Computed values

| formula | space group | theory | remark | BaAg₃Sn–BaAg₃Pb mixing energy (I4mm endmembers as reference) [meV/atom] |
|---|---|---|---|---|
| Ba₂Ag₆SnPb | Amm2, No. 38 | optB88-vdW | doubtful: it includes the strain energy of another functional's geometry | 0.608 |